Within r2SCAN, LaPtGe (P-6m2, hexagonal) is found to have an imaginary part of the interband dielectric function at 0.5 eV of 48, an imaginary part of the interband dielectric function at 0.75 eV of 50, an imaginary part of the interband dielectric function at 1 eV of 38, an imaginary part of the interband dielectric function at 1.25 eV of 23, an imaginary part of the interband dielectric function at 1.5 eV of 16 and an imaginary part of the interband dielectric function at 2 eV of 10.
VWMo14 (Cmmm, orthorhombic) was studied in r2SCAN, where its imaginary part of the interband dielectric function at 3 eV equals 24 and its imaginary part of the interband dielectric function at 5 eV equals 20.
Y4InC2Bi (P-6m2, hexagonal) was studied in r2SCAN, where its imaginary part of the interband dielectric function at 3 eV equals 7.0 and its imaginary part of the interband dielectric function at 5 eV equals 8.4.
Within r2SCAN, Zr2Zn3In (Fmmm, orthorhombic) is found to have an imaginary part of the interband dielectric function at 0.5 eV of 35, an imaginary part of the interband dielectric function at 0.75 eV of 25, an imaginary part of the interband dielectric function at 1 eV of 25, an imaginary part of the interband dielectric function at 1.25 eV of 20, an imaginary part of the interband dielectric function at 1.5 eV of 22 and an imaginary part of the interband dielectric function at 2 eV of 18.
TaNb2Sb (P42/mmc) was studied in r2SCAN, where its imaginary part of the interband dielectric function at 3 eV equals 21 and its imaginary part of the interband dielectric function at 5 eV equals 10.
Within r2SCAN, NiCuIn4 (I4/mcm, tetragonal) is found to have an imaginary part of the interband dielectric function at 0.5 eV of 86, an imaginary part of the interband dielectric function at 0.75 eV of 46, an imaginary part of the interband dielectric function at 1 eV of 36, an imaginary part of the interband dielectric function at 1.25 eV of 28, an imaginary part of the interband dielectric function at 1.5 eV of 27 and an imaginary part of the interband dielectric function at 2 eV of 23.
Hf4GaSi (P4/mcc) was studied in r2SCAN, where its imaginary part of the interband dielectric function at 3 eV equals 14 and its imaginary part of the interband dielectric function at 5 eV equals 7.6.
Ag5Bi (Cmmm) was studied in r2SCAN, where its imaginary part of the interband dielectric function at 3 eV equals 8.3 and its imaginary part of the interband dielectric function at 5 eV equals 4.8.
Sr2Ga2Sn3 (Cmcm, orthorhombic) was studied in r2SCAN, where its imaginary part of the interband dielectric function at 0.5 eV equals 69, its imaginary part of the interband dielectric function at 0.75 eV equals 49, its imaginary part of the interband dielectric function at 1 eV equals 36, its imaginary part of the interband dielectric function at 1.25 eV equals 26, its imaginary part of the interband dielectric function at 1.5 eV equals 23 and its imaginary part of the interband dielectric function at 2 eV equals 19.
Zr2VZnN (P4/mmm, tetragonal) was studied in r2SCAN, where its imaginary part of the interband dielectric function at 0.5 eV equals 31, its imaginary part of the interband dielectric function at 0.75 eV equals 32, its imaginary part of the interband dielectric function at 1 eV equals 35, its imaginary part of the interband dielectric function at 1.25 eV equals 27, its imaginary part of the interband dielectric function at 1.5 eV equals 22 and its imaginary part of the interband dielectric function at 2 eV equals 28.
HfRhPdCu (F-43m) was studied in r2SCAN, where its imaginary part of the interband dielectric function at 3 eV equals 18 and its imaginary part of the interband dielectric function at 5 eV equals 10.
Nb4WMo3 (P4/mmm, tetragonal) was studied in r2SCAN, where its imaginary part of the interband dielectric function at 3 eV equals 21 and its imaginary part of the interband dielectric function at 5 eV equals 21.
Within r2SCAN, Sc2Ni2Zn3 (C2/m, monoclinic) is found to have an imaginary part of the interband dielectric function at 0.5 eV of 76, an imaginary part of the interband dielectric function at 0.75 eV of 54, an imaginary part of the interband dielectric function at 1 eV of 42, an imaginary part of the interband dielectric function at 1.25 eV of 28, an imaginary part of the interband dielectric function at 1.5 eV of 20 and an imaginary part of the interband dielectric function at 2 eV of 16.
LaZn2Al5 (Immm, orthorhombic) was studied in r2SCAN, where its imaginary part of the interband dielectric function at 3 eV equals 19 and its imaginary part of the interband dielectric function at 5 eV equals 5.1.
Sr2CuZn3Ge4 (P-4m2, tetragonal) was studied in r2SCAN, where its imaginary part of the interband dielectric function at 3 eV equals 18 and its imaginary part of the interband dielectric function at 5 eV equals 7.4.
PaPdSi (P3m1, trigonal) was studied in r2SCAN, where its imaginary part of the interband dielectric function at 3 eV equals 13 and its imaginary part of the interband dielectric function at 5 eV equals 13.
Within r2SCAN, Ba6Ag5Sn (Immm, orthorhombic) is found to have an imaginary part of the interband dielectric function at 3 eV of 9.0 and an imaginary part of the interband dielectric function at 5 eV of 4.5.
Ag4Bi3GeTe8 (R-3m, rhombohedral) was studied in r2SCAN+rVV10, where its imaginary part of the interband dielectric function at 3 eV equals 18 and its imaginary part of the interband dielectric function at 5 eV equals 1.7.
Sr2Cu4AuAs3 (P-4m2, tetragonal) was studied in r2SCAN, where its imaginary part of the interband dielectric function at 0.5 eV equals 15, its imaginary part of the interband dielectric function at 0.75 eV equals 18, its imaginary part of the interband dielectric function at 1 eV equals 16, its imaginary part of the interband dielectric function at 1.25 eV equals 19, its imaginary part of the interband dielectric function at 1.5 eV equals 17 and its imaginary part of the interband dielectric function at 2 eV equals 16.
Within r2SCAN, ScTiSi2 (Amm2, orthorhombic) is found to have an imaginary part of the interband dielectric function at 3 eV of 14 and an imaginary part of the interband dielectric function at 5 eV of 10.
SrAu4Si2 (Cmmm, orthorhombic) was studied in r2SCAN, where its imaginary part of the interband dielectric function at 3 eV equals 12 and its imaginary part of the interband dielectric function at 5 eV equals 5.8.
Within r2SCAN, CaLa2Ni4Al2 (C2/m, monoclinic) is found to have an imaginary part of the interband dielectric function at 0.5 eV of 77, an imaginary part of the interband dielectric function at 0.75 eV of 50, an imaginary part of the interband dielectric function at 1 eV of 34, an imaginary part of the interband dielectric function at 1.25 eV of 24, an imaginary part of the interband dielectric function at 1.5 eV of 20 and an imaginary part of the interband dielectric function at 2 eV of 18.
Ca2Zn5Al3 (P-4m2, tetragonal) was studied in r2SCAN, where its imaginary part of the interband dielectric function at 3 eV equals 14 and its imaginary part of the interband dielectric function at 5 eV equals 4.4.
Sr2MgIn3Al4 (P-4m2) was studied in r2SCAN, where its imaginary part of the interband dielectric function at 0.5 eV equals 35, its imaginary part of the interband dielectric function at 0.75 eV equals 24, its imaginary part of the interband dielectric function at 1 eV equals 15, its imaginary part of the interband dielectric function at 1.25 eV equals 22, its imaginary part of the interband dielectric function at 1.5 eV equals 23 and its imaginary part of the interband dielectric function at 2 eV equals 33.